Simulation summary

* monoclinic NaMg3(HPO4)2(PO4) (C2/c, monoclinic): DFT-r2SCAN shear modulus 59.5 GPa, Young's modulus 150 GPa, Poisson ratio 0.26, density 3.02 g/cm³, hydrostatic bulk modulus 105 GPa, universal anisotropy index 0.28
* orthorhombic lanthanum cuprate (La2CuO4) (Cmce, orthorhombic): r2SCAN shifted to the HSE06 gap refractive index at 589 nm (along a) 2.34, refractive index at 589 nm (along b) 2.08, refractive index at 589 nm (along c) 2.38
* trigonal Y6NiSi2S14 (P3, trigonal): DFT-r2SCAN elastic constant (C11) 127 GPa, elastic constant (C12) 43.3 GPa, elastic constant (C13) 58.8 GPa, elastic constant (C33) 79.4 GPa, elastic constant (C44) 43.7 GPa, elastic constant (C14) 1.9 GPa
* rhombohedral Rb3Sc3USe8 (R-3m, rhombohedral): r2SCAN+rVV10 energy of formation -1.80 eV/atom
* triclinic NaMo6Cl13 (P-1, triclinic): r2SCAN+U+rVV10 shifted to the HSE06 gap refractive index at long wavelengths 2.36, electronic permittivity 5.59, refractive index at 589 nm 2.53, birefringence at long wavelengths 0.033, birefringence at 589 nm 0.044, Abbe number 10
* Rb7Cu3O8 (P1): DFT-r2SCAN energy of formation -1.16 eV/atom
* tetragonal MnCoPt2 (P4/mmm, tetragonal): DFT-r2SCAN (remark: metallic, and in good metals electrons carry most of the heat) bulk over shear modulus 2.13, longitudinal sound speed 4.58 km/s, transverse sound speed 2.46 km/s, mean sound speed 2.75 km/s, Debye temperature 339 K, minimum lattice thermal conductivity 0.91 W/(m K)
* tetragonal Li2RhPtCd2In2 (P-4m2, tetragonal): DFT-r2SCAN states at Fermi level with spin-orbit coupling 0.33 per eV per atom
* rhombohedral Ce4ZrO10 (R-3m, rhombohedral): DFT-r2SCAN computed band gap 2.03 eV
* rhombohedral NaIn2PuBr6 (R3, rhombohedral): r2SCAN+rVV10 sizes of spin moments (with spin-orbit coupling, Pu) 4.62 μB, net spin moment (with spin-orbit coupling) 4.86 μB per formula unit
* rhombohedral Sr3Au2Al7 (R-3m, rhombohedral): DFT-r2SCAN width of hyperbolic range 0.00 eV, mean interband ε2 from 800 to 2500 nm 40
* monoclinic Pb2CuCl6 (P2_1/c, monoclinic): r2SCAN+rVV10 volume 24.5 Å³/atom